{"formula": "4H-SiC", "case": "Mg replacing Si paired with vanadium replacing Si, 4H polytype, charge 0, spin 1/2, on the hexagonal site of Si and the quasi-cubic site of Si, about C1 symmetry, nucleus: Si with 4 C at 1.85 to 1.89 Å, 1.85 Å from the atom with the most spin, the lower in isotropic coupling's size of 2 such", "xc": "r2SCAN on HSE06 geometries", "remark": "the isotropic part lacks core polarization", "isotropic ²⁹Si hyperfine parameter A_iso [MHz]": 22.5, "anisotropic part b of the silicon-29 hyperfine interaction (where A∥ = a + 2b) [MHz]": 0.44}